Computed values

r2SCAN run on hcp Ru (11-21)[1-100] symmetric tilt grain boundary containing Ti, substitutional at a Ru site 0.7 Å from the GB plane, one solute per 0.84 nm² (remark: this method missed its lab check) finished: E_seg vs. substitutional solute in bulk Ru (E_seg < 0: segregation favored) = -0.41 eV